Calculated properties

| crystal | case | theory | remark | O K-edge NEXAFS onset shift referenced to the same atom without the defect [eV] | O K-edge absorption centroid shift relative to the same atom without the defect [eV] |
|---|---|---|---|---|---|
| amorphous InGaZnO4 of low density (5.24 g/cm³) | O atom (neighbours Ga at 1.92 Å (which has 3 O), Zn at 1.93 Å (3 O), Zn at 1.94 Å (4 O), Zn at 2.08 Å (4 O); 2.83 Å from the defect) at an O vacancy (charge 0; the missing O was bonded to 2 Ga and 1 Zn; nearest metals Ga at 1.5 Å, Ga at 1.6 Å, Zn at 1.9 Å, Zn at 3.1 Å and Ga at 3.7 Å) | LAK with a full core hole on r2SCAN geometries | such values missed their lab check; a learned potential made the glass | -0.40 | -0.11 |
| amorphous In-Zn oxide (In:Zn = 1:3) | O atom (neighbours Zn at 2.00 Å (which has 4 O), Zn at 2.00 Å (4 O), Zn at 2.09 Å (4 O), In at 2.16 Å (5 O); 3.21 Å from the defect) at an O vacancy (charge 0; the missing O was bonded to 2 In and 2 Zn; nearest metals In at 1.5 Å, In at 2.0 Å, Zn at 2.5 Å, Zn at 2.9 Å and Zn at 3.0 Å) | LAK with a full core hole on r2SCAN geometries | such values missed their lab check; a learned potential made the glass; includes a lasting rearrangement of the glass | 0.30 | 0.02 |
| amorphous In-Ga-Zn-O (In:Ga:Zn = 3:2:1) | O atom (neighbours Zn at 1.86 Å (which has 4 O), In at 2.07 Å (5 O), In at 2.09 Å (5 O); 1.98 Å from the defect) at an O vacancy (charge +2; the missing O was bonded to 2 In, 1 Ga and 1 Zn; nearest metals In at 2.5 Å, Zn at 2.5 Å, In at 2.6 Å, Ga at 3.1 Å and Ga at 3.1 Å) | LAK with a full core hole on r2SCAN geometries | such values missed their lab check; a learned potential made the glass | -0.31 | 0.00 |
| amorphous In-Ga oxide (In:Ga = 2:1) | O atom (neighbours Ga at 1.93 Å (which has 5 O), In at 2.11 Å (6 O), In at 2.18 Å (5 O); 1.87 Å from the defect) at an O vacancy (charge +2; the missing O was bonded to 3 In and 1 Ga; nearest metals Ga at 2.1 Å, In at 2.2 Å, In at 2.6 Å, In at 2.6 Å and Ga at 3.3 Å) | LAK with a full core hole on r2SCAN geometries | such values missed their lab check; a learned potential made the glass | -0.22 | 0.00 |